DFT (r2SCAN) run on ZrTa2C3 (zirconium tantalum carbide) (P-3m1, #164), vanadium incorporated on the zirconium sublattice, sublattice concentration 1/4 finished: average DOS within approximately ±0.4 eV of the Fermi level = 0.333 states/eV per atom
PBE0@PBE run on SiGe2N4 (P21/m, #11), (010) surface plane, 7.6 Å thick layer finished: ionization energy = 7.14 eV
DFT (PBE) run on MnFeCo2 (Imm2) finished: average DOS within approximately ±0.2 eV of the Fermi level = 0.789 states/eV per atom, mean magnitude of the group velocity on the Fermi surface = 3.192 10⁵ m/s, electron spin polarization in an energy window around EF = 9.05 %, maximum site-projected spin moment = 2.756 Bohr magnetons
DFT (r2SCAN) run on dhcp Al (P63/mmc), (10-10) surface, 7.4 Å film finished: electron work function = 4.13 eV; vs measured: Al (phase not stated): work function = 4.28 eV (electrode, literature value used for barrier calculation)
PET-MAD-S 1.6 (machine-learned potential) run on ordered Hf0.5Ti0.5Si2 (F222, #22), point defect Nb_Ti, sublattice concentration 1/6 finished: substitutional energy = -0.20 eV
DFT (PBEsol) run on double perovskite Ba2YTaO6 (Fm-3m, #225) finished: volume = 14.9 Å^3/atom
rVV10 run on LaIrSi3 (lanthanum iridium silicide) (I4mm, #107), (100) surface plane, 8.5 Å thick layer finished: electron work function = 4.20 eV
PET-OMat-S (machine-learned potential) run on HfMoN2 (hafnium molybdenum nitride) (P-6m2, #187) finished: lowest zone-centre optic mode frequency (negative when imaginary) = 123.4 cm⁻¹
DFT (r2SCAN) run on MnCoSi (Pnma), (010) surface, 3.5 Å film finished: average DOS within approximately ±0.2 eV of the Fermi level = 0.559 states/eV per atom, electron spin polarization in an energy window around EF = -21.53 %, maximum site-projected spin moment = 3.414 Bohr magnetons
PET-OMAD-S (machine-learned potential) run on intermetallic MgIn5 (P-62m, #189), neutral point defect Mg_In (next to 10 In and 2 Mg), 36-atom simulation cell, In-rich chemical potentials finished: defect formation energy = -0.07 eV
DFT (PBEsol) run on InScAl2O6 (indium scandium aluminum oxide) (P21/c, #14), (001) surface plane, 10.3 Å thick layer finished: ionization energy = 6.97 eV
DFT (LDA) run on In4Ga4SeS3Te4, freestanding sheet (remark: doubtful) finished: ionization energy = 5.59 eV
PBE0@PBE run on Si2N2O (Cmc21), Sb substituting for Si, 1 in 12 (remark: doubtful) finished: computed width of the largest electronic gap close to EF = 2.330 eV
DFT (PBE) run on Ga4Al2N3P3 (P3m1, #156), neutral point defect P_Ga (site 2 of 4), 36-atom supercell, elemental reference states finished: defect formation energy = 0.71 eV
DFT (PBE) run on intermetallic Ir3Rh (I4/mmm, #139), (100) surface plane, 5.7 Å thick layer finished: average DOS within approximately ±0.2 eV of the Fermi level = 1.318 states/eV per atom
hybrid DFT (HSE06) run on Pb3SSeTe (I4mm, #107), (100) surface plane, 8.7 Å thick layer finished: computed energy gap = 1.23 eV